Sb4SiSe4S4 in F-43m by r2SCAN+U => rigidity modulus 7 GPa, tensile modulus 21 GPa
Fe₈Ga in C2/m, (110) facet by DFT-r2SCAN => E_vac − EF 4.40 eV
Ba15GdMnSc15O40 in P1, (111) surface by DFT-r2SCAN => specific surface energy 1.05 J/m^2
Mg₂Ta₂Ru₃ in I4/mmm by DFT-r2SCAN => enthalpy of formation -0.42 eV atom⁻¹
Si₃₁P₂Se₃₂S₃₁ in P1 by vdW-DF3-opt2 => magnetic moment per atom 0.00 μB/atom
CsTa₄Ru₇Ge₂As₄ in I4̄m2 by r2SCAN+rVV10 => bulk modulus 99 GPa
Cs₂WO(O₂)F₄ in Cmc2₁ by r2SCAN+rVV10 => density 5.07 g/cc, decomposition energy (negative if stable) 75 meV per atom
Zr₇RhCdIn in P4/mmm, neutral indium vacancy by DFT-r2SCAN => net moment change per monovacancy (ΔM_vac) 3.47 μB